amorphous indium-gallium oxide (1:2 In:Ga), In atom (with a share of the trapped electrons; neighbours O at 2.06, 2.18, 2.21 and 2.35 Å; nearest metal In at 2.77 Å; 3.78 Å from the defect) at interstitial H (charge -1; as a hydroxyl; nearest metals Ga at 2.3 Å, Ga at 2.5 Å, In at 2.7 Å, Ga at 2.9 Å and In at 3.1 Å) | r2SCAN (remark: such values missed their lab check, which had only other elements; a learned potential made the glass; metals trap two of the electrons, and in HSE06 such forms are almost never as stable as charge +1) | ¹¹⁵In NQCC (C_Q): 313 MHz | asymmetry parameter η of the electric field gradient tensor: 0.84
a-InGaZnO (In:Ga:Zn = 10:1:1), In atom (bonded to 5 O; 3.42 Å from the defect) at an O vacancy (charge +2; the missing O was bonded to 3 In; nearest metals In at 1.7 Å, In at 2.3 Å, In at 2.4 Å, In at 3.1 Å and In at 3.3 Å) | LAK on r²SCAN geometries (remark: such values missed their lab check, which had only other elements; a learned potential made the glass; includes a lasting rearrangement of the glass) | ¹¹⁵In NQCC (C_Q): 131 MHz
a-InGaZnO (In:Ga:Zn = 4:1:1), In atom (bonded to 5 O; 3.21 Å from the defect) at an O vacancy holding two H (charge +2; as one H on metal and a hydroxyl; the missing O was bonded to 2 In, 1 Ga and 1 Zn; nearest metals In at 1.6 Å, Ga at 2.4 Å, In at 2.5 Å, Zn at 2.8 Å and In at 3.7 Å) | LAK on r²SCAN geometries (remark: such values missed their lab check, which had only other elements; a learned potential made the glass) | ¹¹⁵In NQCC (C_Q): 283 MHz
a-InGaZnO (In:Ga:Zn = 4:2:3), In atom (with a share of the trapped electrons; neighbours O at 2.24, 2.24, 2.26 and 2.32 Å; nearest metal Zn at 2.72 Å; 2.08 Å from the defect) at an O vacancy (charge 0; the missing O was bonded to 3 In and 1 Zn; nearest metals Zn at 1.8 Å, In at 2.1 Å, In at 2.6 Å, In at 2.7 Å and Ga at 3.1 Å) | HSE06 on r²SCAN geometries (remark: such values missed their lab check, which had only other elements; a learned potential made the glass) | ¹¹⁵In NQCC (C_Q): -297 MHz | asymmetry parameter η of the electric field gradient tensor: 0.43
a-InGaZnO (In:Ga:Zn = 2:1:1), In atom (bonded to 5 O; to 6 O without the defect; 3.39 Å from the defect) at an O vacancy (charge 0; the missing O was bonded to 3 In and 1 Ga; nearest metals In at 1.8 Å, Ga at 1.9 Å, In at 2.6 Å, In at 3.4 Å and In at 3.6 Å) | HSE06 on r²SCAN geometries (remark: such values missed their lab check, which had only other elements; a learned potential made the glass) | ¹¹⁵In NQCC (C_Q): -327 MHz
amorphous InGaZnO4 (a-InGaZnO4), In atom (bonded to 5 O at 2.05 to 2.18 Å), defect-free quenched configuration #1 | LAK on r²SCAN geometries (remark: such values missed their lab check, which had only other elements; a learned potential made the glass) | ¹¹⁵In NQCC (C_Q): 234 MHz
amorphous In-Ga-Zn oxide (In:Ga:Zn = 3:1:2), In atom (bonded to 5 O; 3.94 Å from the defect) at interstitial H (charge -1; as H on metal; nearest metals In at 1.8 Å, In at 2.1 Å, Zn at 2.6 Å, Ga at 3.1 Å and In at 3.2 Å) | LAK on r²SCAN geometries (remark: such values missed their lab check, which had only other elements; a learned potential made the glass; usually not the lowest form at this charge) | ¹¹⁵In NQCC (C_Q): -206 MHz
amorphous indium-zinc oxide (5:1 In:Zn), In atom (bonded to 5 O and 1 H; to 5 O without the defect; 2.10 Å from the defect) at interstitial H (charge -1; as H on metal; nearest metals In at 1.9 Å, In at 1.9 Å, In at 2.1 Å, In at 3.0 Å and In at 3.2 Å) | r2SCAN (remark: such values missed their lab check, which had only other elements; a learned potential made the glass; usually not the lowest form at this charge) | ¹¹⁵In NQCC (C_Q): 181 MHz | asymmetry parameter η of the electric field gradient tensor: 0.24
a-InGaZnO (In:Ga:Zn = 3:2:1), In atom (neighbours O at 2.01, 2.06, 2.11 and 2.15 Å; nearest metal Ga at 3.27 Å; 3.5 Å from the defect) at interstitial H (charge +1; as a hydroxyl; nearest metals Ga at 2.4 Å, Ga at 2.7 Å, In at 2.8 Å, Ga at 3.1 Å and Ga at 3.4 Å) | HSE06 on r²SCAN geometries (remark: such values missed their lab check, which had only other elements; a learned potential made the glass) | ¹¹⁵In NQCC (C_Q): -367 MHz | asymmetry parameter η of the electric field gradient tensor: 0.45
amorphous indium-zinc oxide (1:3 In:Zn), In atom (bonded to 6 O at 2.10 to 2.63 Å), defect-free quenched configuration #3 | LAK on r²SCAN geometries (remark: such values missed their lab check, which had only other elements; a learned potential made the glass) | ¹¹⁵In NQCC (C_Q): 236 MHz
a-InGaZnO (In:Ga:Zn = 1:4:1), In atom (with a share of the trapped electrons; neighbours O at 2.13, 2.25, 2.43 and 2.45 Å; nearest metal Zn at 2.62 Å; 3.02 Å from the defect) at interstitial H (charge -1; as a hydroxyl; nearest metals Ga at 2.4 Å, Zn at 2.5 Å, Zn at 2.5 Å, Ga at 2.8 Å and In at 3.0 Å) | r2SCAN (remark: such values missed their lab check, which had only other elements; a learned potential made the glass; it may ionize in a larger cell; metals trap two of the electrons, and in HSE06 such forms are almost never as stable as charge +1) | ¹¹⁵In NQCC (C_Q): -359 MHz | asymmetry parameter η of the electric field gradient tensor: 0.32
amorphous In2O3 (a-In2O3), In atom (bonded to 6 O; to 5 O without the defect; 3.79 Å from the defect) at interstitial H (charge -1; as a hydroxyl; nearest metals In at 2.3 Å, In at 2.6 Å, In at 2.7 Å, In at 2.8 Å and In at 3.0 Å) | LAK on r²SCAN geometries (remark: such values missed their lab check, which had only other elements; a learned potential made the glass; it may ionize in a larger cell; metals trap two of the electrons, and in HSE06 such forms are almost never as stable as charge +1; includes a lasting rearrangement of the glass) | ¹¹⁵In NQCC (C_Q): 219 MHz